First-principles data

AlN (aluminum nitride), $\mathrm{Hg_{Al}}$ defect, charge +1, spin 1, about Cs symmetry, nucleus: Al with 4 N at 1.87 to 1.89 Å, 1.89 Å from the atom with the most spin, mean of 2 alike / PBEsol on HSE06 geometries (remark: the isotropic part lacks core polarization) / isotropic hyperfine parameter a for ²⁷Al -8.92 MHz / axial part b of the aluminum-27 hyperfine interaction (A∥ = A$_{iso}$ + 2b) 0.32 MHz